Computed values

## monoclinic Cu2Nb8O21 in C2/m, No. 12
HSE06 results
net moment: 0.00 μB per atom

## orthorhombic HfTa2Co2CuInSn2 in Imm2, No. 44
r2SCAN results
theoretical least direct gap: 0.79 eV

## trigonal Pd2CuAl3 in P-3m1, No. 164, neutral copper-site vacancy (VCu), Cu-rich
r2SCAN results
defect formation energy: 0.22 eV

## BiAlI4Br2 in P-1
r2SCAN+rVV10 results
bulk modulus: 10 GPa

## orthorhombic MoOsB4 in Pmma, No. 51
r2SCAN results
bulk modulus: 327 GPa

## orthorhombic Cd5(SH)2S3BrCl in Pmn2_1, No. 31, start: r²SCAN
GW (G0W0@r2SCAN) results
theoretical band gap: 3.03 eV

## NiMnO3 in R3c
r2SCAN+U results
largest atomic moment: 2.62 μB
magnetisation: 0.25 T
lead of parallel spins over the best other order: -33 meV per magnetic atom
experimental value: NiMnO3 (R-3): ordered moment 2.2 μB (for Mn, neutron diffraction); NiMnO3 (ilmenite, R-3): saturation magnetisation 0.126 T (298 K)

## hydroxylherderite (CaBe(PO4)(OH))
r2SCAN results
density: 2.97 g/cm³
energy above competing phases: -13 meV/atom
cohesive energy: 5.58 eV/atom
experimental value: density 2.95 g/cm³ (hydroxyl-herderite)

## orthorhombic Mg2SnS4 in Cmmm, No. 65
r2SCAN+rVV10 results
energy of formation: -1.20 eV per atom

## rhombohedral Zr2Be17 in R-3m, No. 166, (11-20) face
r2SCAN+rVV10 results
surface energy: 2.83 J/m²

## tetragonal Sc2As in P4/nmm, No. 129
r2SCAN results
surface energy of the lowest termination of the easiest face: 1.06 J/m²

## orthorhombic Mo2SiS6 in Cmm2, No. 35, (061) face
r2SCAN+rVV10 results
remark: may be polar
surface energy: 0.57 J/m²

## InAl3Sb4 in I-42m, interstitial H
r2SCAN, against HSE06's band edges results
defect's donor level, below the conduction-band bottom: 0.98 eV
defect's acceptor level, above the valence-band top: 0.62 eV
defect's deepest level, from the nearer band edge: 0.62 eV
formation energy of interstitial H⁺ at the valence-band top: 1.33 eV

## trigonal KBiO3 in P-31c, No. 163
the study of doping limits (r2SCAN, against HSE06's band edges) results
n-type doping limit below the conduction-band bottom: -1.41 eV
p-type doping limit above the valence-band top: 2.10 eV

## rhombohedral HfW3C4 in R3m, No. 160
r2SCAN results
net moment: 0.00 μB per atom

## monoclinic NbWO5 in C2/m, No. 12
r2SCAN+U results
energy of formation: -2.54 eV per atom